First-principles data

ZrO$_{2}$ in the polar orthorhombic Pca2_1 structure with La replacing 6.25% and Y replacing 6.25% of the cations, charge-balanced by vacancies on 3.12% of the O sites, stress-free, one quasi-random Zr28La2Y2O62 cell; r2SCAN+rVV10 (remark: the polar phase is strongly distorted); V per cation 34.87 Å³; mean polar displacement of the anions from their fluorite sites 0.207 Å
tetragonal (P42/nmc) ZrO2 with Mg on 3.12% of the cation sites and compensating vacancies on 1.56% of the O sites, clamped to the polar phase's (111) plane at +1% biaxial strain, in its own lowest orientation, one quasi-random Zr31MgO63 cell; r2SCAN+rVV10; V per cation 33.85 Å³; average in-plane normal stress, (σ$_{1}$ + σ$_{2}$)/2, tension positive 2.3 GPa